DFT results

crystal	case	theory	remark	result
amorphous In-Ga oxide (In:Ga = 2:1)	In atom (bonded to 6 O; 3.35 Å from the defect) at interstitial H (charge -1; as H on metal; nearest metals In at 1.9 Å, In at 2.0 Å, In at 2.3 Å, Ga at 3.2 Å and In at 3.3 Å)	DFT-r2SCAN	such values missed their lab check, which had only other elements; a learned potential made the glass; usually not the lowest form at this charge	nuclear quadrupole interaction constant C_Q(¹¹⁵In) -217 MHz; quadrupolar asymmetry 0.89
a-In-Ga-O (cation ratio In:Ga = 3:1)	In atom (bonded to 5 O at 2.02 to 2.27 Å), pristine, quenched model 6	DFT-r2SCAN	such values missed their lab check, which had only other elements; a learned potential made the glass	nuclear quadrupole interaction constant C_Q(¹¹⁵In) -287 MHz; quadrupolar asymmetry 0.41
In-Ga-Zn oxide (amorphous, 5:1:3 metal atomic ratio)	In atom (bonded to 6 O; 2.52 Å from the defect) at interstitial H (charge -1; as a hydroxyl; nearest metals In at 2.3 Å, Zn at 2.5 Å, In at 2.5 Å, In at 2.7 Å and Zn at 3.0 Å)	HSE06 on r2SCAN geometries	such values missed their lab check, which had only other elements; a learned potential made the glass; metals trap two of the electrons, and in HSE06 such forms are almost never as stable as charge +1; includes a lasting rearrangement of the glass	nuclear quadrupole interaction constant C_Q(¹¹⁵In) 204 MHz
amorphous In-Ga-Zn oxide (In:Ga:Zn = 2:1:2)	In atom (neighbours O at 2.07, 2.13, 2.20 and 2.21 Å; H at 1.83 Å; nearest metal Ga at 2.94 Å; 1.83 Å from the defect) at interstitial H (charge -1; as H on metal; nearest metals In at 1.8 Å, In at 2.0 Å, Zn at 2.4 Å, Zn at 2.7 Å and In at 3.2 Å)	HSE06 on r2SCAN geometries	such values missed their lab check, which had only other elements; a learned potential made the glass; usually not the lowest form at this charge	nuclear quadrupole interaction constant C_Q(¹¹⁵In) -221 MHz; quadrupolar asymmetry 0.56
amorphous In-Ga-Zn oxide (In:Ga:Zn = 1:3:6)	In atom (bonded to 6 O; 3.56 Å from the defect) at interstitial H (charge -1; as a hydroxyl; nearest metals Zn at 2.6 Å, Zn at 2.6 Å, Zn at 2.6 Å, Ga at 2.6 Å and Zn at 2.8 Å)	HSE06 on r2SCAN geometries	such values missed their lab check, which had only other elements; a learned potential made the glass; it may ionize in a larger cell; metals trap two of the electrons, and in HSE06 such forms are almost never as stable as charge +1; includes a lasting rearrangement of the glass	nuclear quadrupole interaction constant C_Q(¹¹⁵In) -274 MHz
a-In-Zn-O (cation ratio In:Zn = 1:1)	In atom (bonded to 5 O at 2.08 to 2.27 Å), pristine, quenched model 6	HSE06 on r2SCAN geometries	such values missed their lab check, which had only other elements; a learned potential made the glass	nuclear quadrupole interaction constant C_Q(¹¹⁵In) -169 MHz
In-Ga-Zn oxide (amorphous, 2:3:1 metal atomic ratio)	In atom (with a share of the trapped electrons; neighbours O at 2.18, 2.20, 2.28, 2.45 and 2.45 Å; nearest metal Ga at 2.65 Å; 4.14 Å from the defect) at interstitial H (charge -1; as a hydroxyl; nearest metals Ga at 2.4 Å, Zn at 2.6 Å, In at 2.8 Å, Ga at 3.0 Å and Ga at 3.1 Å)	LAK on r2SCAN geometries	such values missed their lab check, which had only other elements; a learned potential made the glass; metals trap two of the electrons, and in HSE06 such forms are almost never as stable as charge +1; includes a lasting rearrangement of the glass	nuclear quadrupole interaction constant C_Q(¹¹⁵In) -362 MHz; quadrupolar asymmetry 0.37
a-In-Zn-O (cation ratio In:Zn = 2:1)	In atom (bonded to 5 O and 1 H; to 6 O without the defect; 1.91 Å from the defect) at an O vacancy holding one H (charge -1; as H on metal; the missing O was bonded to 3 In; nearest metals In at 1.8 Å, In at 2.0 Å, In at 3.0 Å, In at 3.5 Å and Zn at 3.5 Å)	DFT-r2SCAN	such values missed their lab check, which had only other elements; a learned potential made the glass; it may ionize in a larger cell; metals trap two of the electrons, and in HSE06 such forms are almost never as stable as charge +1; includes a lasting rearrangement of the glass	nuclear quadrupole interaction constant C_Q(¹¹⁵In) -144 MHz; quadrupolar asymmetry 0.69
a-In-Zn-O (cation ratio In:Zn = 5:1)	In atom (bonded to 5 O; 3.40 Å from the defect) at an O vacancy holding two H (charge 0; as two H on metals; the missing O was bonded to 2 In and 1 Zn; nearest metals Zn at 1.9 Å, In at 2.2 Å, In at 2.4 Å, Zn at 3.2 Å and In at 3.4 Å)	HSE06 on r2SCAN geometries	such values missed their lab check, which had only other elements; a learned potential made the glass; the structure isn't a minimum in HSE06	nuclear quadrupole interaction constant C_Q(¹¹⁵In) -255 MHz
a-In-Ga-O (cation ratio In:Ga = 1:2)	In atom (bonded to 5 O; 3.68 Å from the defect) at interstitial H (charge -1; as H on metal; nearest metals Ga at 1.7 Å, Ga at 1.9 Å, In at 3.3 Å, Ga at 3.4 Å and Ga at 3.4 Å)	HSE06 on r2SCAN geometries	such values missed their lab check, which had only other elements; a learned potential made the glass; usually not the lowest form at this charge	nuclear quadrupole interaction constant C_Q(¹¹⁵In) 260 MHz
amorphous form of In$_2$O$_3$	In atom (bonded to 6 O; 3.71 Å from the defect) at interstitial H (charge -1; as a hydroxyl; nearest metals In at 2.6 Å, In at 2.7 Å, In at 2.7 Å, In at 2.9 Å and In at 2.9 Å)	LAK on r2SCAN geometries	such values missed their lab check, which had only other elements; a learned potential made the glass; metals trap two of the electrons, and in HSE06 such forms are almost never as stable as charge +1; includes a lasting rearrangement of the glass	nuclear quadrupole interaction constant C_Q(¹¹⁵In) 120 MHz
amorphous In-Ga-Zn oxide (In:Ga:Zn = 3:2:1)	In atom (bonded to 5 O; 3.41 Å from the defect) at interstitial H (charge -1; as a hydroxyl; nearest metals Ga at 2.3 Å, Ga at 2.6 Å, Zn at 2.6 Å, Ga at 2.7 Å and In at 2.9 Å)	DFT-r2SCAN	such values missed their lab check, which had only other elements; a learned potential made the glass; it may ionize in a larger cell; metals trap two of the electrons, and in HSE06 such forms are almost never as stable as charge +1	nuclear quadrupole interaction constant C_Q(¹¹⁵In) 206 MHz; quadrupolar asymmetry 0.75
In-Ga-Zn oxide (amorphous, 10:1:1 metal atomic ratio)	In atom (bonded to 6 O; 3.70 Å from the defect) at an O vacancy with one H 2.5 Å away (charge -1; as H on metal; the missing O was bonded to 3 In and 1 Ga; the metals nearest to the vacant site are Ga at 1.6 Å, In at 2.1 Å, In at 2.2 Å, In at 2.4 Å and In at 3.6 Å)	HSE06 on r2SCAN geometries	such values missed their lab check, which had only other elements; a learned potential made the glass; the structure isn't a minimum in HSE06; metals trap two of the electrons, and in HSE06 such forms are almost never as stable as charge +1	nuclear quadrupole interaction constant C_Q(¹¹⁵In) -231 MHz
a-In-Ga-O (cation ratio In:Ga = 1:5)	In atom (bonded to 6 O; 2.59 Å from the defect) at interstitial H (charge +1; as a hydroxyl; nearest metals Ga at 2.5 Å, In at 2.6 Å, Ga at 2.6 Å, Ga at 2.7 Å and In at 2.8 Å)	LAK on r2SCAN geometries	such values missed their lab check, which had only other elements; a learned potential made the glass	nuclear quadrupole interaction constant C_Q(¹¹⁵In) -275 MHz
amorphous In-Ga-Zn oxide (In:Ga:Zn = 2:1:3)	In atom (bonded to 5 O at 2.04 to 2.28 Å), defect-free, quenched sample 3	HSE06 on r2SCAN geometries	such values missed their lab check, which had only other elements; a learned potential made the glass	nuclear quadrupole interaction constant C_Q(¹¹⁵In) -227 MHz
In-Ga-Zn oxide (amorphous, 3:1:1 metal atomic ratio)	In atom (bonded to 5 O; 2.29 Å from the defect) at an O vacancy holding one H (charge +1; as H on metal; the missing O was bonded to 2 In and 2 Zn; nearest metals Zn at 1.5 Å, In at 2.2 Å, In at 2.3 Å, Zn at 2.3 Å and Zn at 3.4 Å)	HSE06 on r2SCAN geometries	such values missed their lab check, which had only other elements; a learned potential made the glass	nuclear quadrupole interaction constant C_Q(¹¹⁵In) 143 MHz
a-In-Ga-O (cation ratio In:Ga = 1:1)	In atom (bonded to 5 O; 2.46 Å from the defect) at interstitial H (charge -1; as H on metal; nearest metals In at 1.8 Å, In at 2.2 Å, In at 2.5 Å, Ga at 3.0 Å and Ga at 3.2 Å)	HSE06 on r2SCAN geometries	such values missed their lab check, which had only other elements; a learned potential made the glass; usually not the lowest form at this charge	nuclear quadrupole interaction constant C_Q(¹¹⁵In) -266 MHz
a-In-Zn-O (cation ratio In:Zn = 1:3)	In atom (bonded to 6 O at 2.05 to 2.47 Å), pristine, quenched model 5	DFT-r2SCAN	such values missed their lab check, which had only other elements; a learned potential made the glass	nuclear quadrupole interaction constant C_Q(¹¹⁵In) -348 MHz; quadrupolar asymmetry 0.81
non-crystalline InGaZnO$_4$ formed by cooling at 3 kelvin per picosecond	In atom (bonded to 5 O at 2.09 to 2.21 Å), pristine, quenched model 6	DFT-r2SCAN	such values missed their lab check, which had only other elements; a learned potential made the glass	nuclear quadrupole interaction constant C_Q(¹¹⁵In) -244 MHz; quadrupolar asymmetry 0.34
amorphous In-Ga-Zn oxide (In:Ga:Zn = 1:2:1)	In atom (bonded to 5 O; 3.62 Å from the defect) at an O vacancy (charge +2; the missing O was bonded to 2 Ga and 2 Zn; nearest metals Ga at 2.1 Å, Zn at 2.2 Å, Zn at 2.5 Å, Ga at 2.6 Å and Ga at 3.4 Å)	DFT-r2SCAN	such values missed their lab check, which had only other elements; a learned potential made the glass	nuclear quadrupole interaction constant C_Q(¹¹⁵In) 328 MHz; quadrupolar asymmetry 0.81
In-Ga-Zn oxide (amorphous, 1:3:2 metal atomic ratio)	In atom (bonded to 4 O; to 5 O without the defect; 2.35 Å from the defect) at an O vacancy holding one H (charge +1; as H on metal; the missing O was bonded to 2 In, 1 Ga and 1 Zn; nearest metals In at 2.0 Å, Zn at 2.1 Å, In at 2.4 Å, Ga at 3.0 Å and Ga at 3.3 Å)	DFT-r2SCAN	such values missed their lab check, which had only other elements; a learned potential made the glass	nuclear quadrupole interaction constant C_Q(¹¹⁵In) 253 MHz; quadrupolar asymmetry 0.82
In-Ga-Zn oxide (amorphous, 4:1:1 metal atomic ratio)	In atom (bonded to 6 O; 3.23 Å from the defect) at an O vacancy holding one H (charge +1; as H on metal; the missing O was bonded to 3 In and 1 Zn; nearest metals In at 2.2 Å, In at 2.3 Å, Zn at 2.5 Å, In at 2.6 Å and Ga at 3.3 Å)	HSE06 on r2SCAN geometries	such values missed their lab check, which had only other elements; a learned potential made the glass	nuclear quadrupole interaction constant C_Q(¹¹⁵In) 259 MHz